crystal  system  method  remark  result
otherwise H-covered Si(110)  band of the bend of SiH bonded to Ge and two Si (mixed with the bend of SiH bonded to three Si; 2 modes per cell) beside the reacting site before the step SiH2Cl2(g) → SiH2Cl* + Cl* (at two bonded surface atoms (bare Si and bare Ge)), 1.3 nm² cell  DFT-PBEsol  -  ω_harm (intensity-weighted mean) 578 cm^-1
hydroxylated monoclinic HfO2(-111) with 2.3 terminal OH, 2.3 bridging OH and 2.3 H2O per nm²  reaction O-H* + Zr(NMe2)4 → O-Zr(NMe2)3* + HNMe2 (first ligand exchange), surface supercell of 1.31 nm²  rev-vdW-DF2//r²SCAN+rVV10  r2SCAN+rVV10 missed its lab check on barriers; a barrierless path may exist; includes a rearrangement after desorption; other bonds change too  overall reaction barrier, maximum energy rise from any state to a subsequent state, including product desorption 0.01 eV